tetragonal Co-Ni-Ga compound CoNi₂Ga₇ (space group I4/mmm, no. 139) by r²SCAN -> volume 14.6 Å³/atom
orthorhombic cadmium zinc manganese sulfide CdZn₃Mn₄S₈ (space group Cmm2, no. 35) by r²SCAN -> net moment 0.00 μB/atom
Hg2Cd2GeS6 (space group Cc), (11-2) surface by r2SCAN+rVV10 (remark: perhaps lowered by a distortion) -> surface energy 0.50 J/m2
(131)-oriented monoclinic yttrium hafnium nitride Y₂HfN₃ surface (space group C2/m, no. 12) by r²SCAN -> work function 1.58 eV
Ba2Si3O6(TeO3)2 (space group P213) by r²SCAN -> net moment 0.00 μB/atom
Sc3InN2 (space group P63/mmc) by phonons alone in r2SCAN, at 300 K -> mean free path of electrons at 300 K in r2SCAN, with any correction for spin-orbit coupling 9.6 nm, phonon-limited resistivity at 300 K in r2SCAN, with any correction for spin-orbit coupling 17.75 μΩ cm
trigonal Pt-Cu-Sn compound Pt₂CuSn₂ (space group P3̄m1, no. 164) by r2SCAN+rVV10 -> density 12.46 g/cm³, cohesive energy 5.04 eV/atom, states at Fermi level 0.24 per eV per atom
Ir2Te5 (space group Pnnm) by r2SCAN+rVV10 -> net moment 0.00 μB/atom